Computed values

| Compound | Symmetry | Method | Calculated band-gap energy [eV] | experimental value |
|---|---|---|---|---|
| Sn3O4 | P42/mbc | r²SCAN | 1.9 | Sn3O4 (phase not stated): optical gap = 2.73 eV (microwave-hydrothermal flower-like microspheres) |